First-principles data

bilayer of H-WSTe (Te-W-S from the bottom) on H-WSTe (S-W-Te from the bottom) in AbA CbC stacking, sites labeled bottom to top, uppercase for anions and lowercase for cations / LDA (remark: not checked against measurements) / VBM energy with the top-side vacuum level set to zero: -5.967 eV / EC − E_vac,top: -4.819 eV
bilayer of ZrSSe (S-Zr-Se from the bottom) in AbC AbC stacking, sites labeled bottom to top, uppercase for anions and lowercase for cations / r2SCAN+rVV10 (remark: not checked against measurements) / valence-band maximum (VBM) at Γ vs. vacuum above the slab: -6.260 eV / proportion of the valence-band-edge state localised in layer 1 from the bottom: 19 % / proportion of the valence-band-edge state localised in layer 2 from the bottom: 81 % / conduction band minimum at M relative to the top vacuum level: -5.279 eV / proportion of the conduction-band-edge state localised in layer 1 from the bottom: 74 % / proportion of the conduction-band-edge state localised in layer 2 from the bottom: 26 %